Computed values

## bare Cu(111) surface, surface Cu atom (bonded to 9 Cu, and to Br of the adsorbate; level with the adsorbate-free surface's top heavy atom; one of 9 alike) beside reacted SbBr3 (split into Sb (on Cu) and 3 × Br (on Cu)), coverage 1.14 per nm²
r2SCAN ΔSCF on r2SCAN+rVV10 geometries results
remark: its lab check passed, but had no case like this; other products may be lower
Cu 2p3/2 binding energy (referenced to the Fermi level, calibrated to one measured line): 932.63 eV
Cu 2p3/2 core-level shift with respect to the substrate line: -0.17 eV
initial-state contribution to the Cu 2p3/2 core-level shift relative to the substrate peak: -0.33 eV
core-hole screening contribution to the Cu 2p3/2 BE shift relative to the substrate signal: 0.16 eV